HISS predicts that H interstitial near SiO2 on polar-face 4H-SiC (1.0 Å into the 4H-SiC from interface 1, the Si face, (0001), of 4H-SiC against SiO2, bonded to 1 C + 1 Si at charge +1, bonded to 3 Si at charge -1) (remark: one site in one model; shallow levels aren't counted; its depth differs with its charge) has a stable charge state at the VBM of 4H-SiC of 1 e and an equilibrium charge state at E_F = E_C in 4H-SiC of -1 e.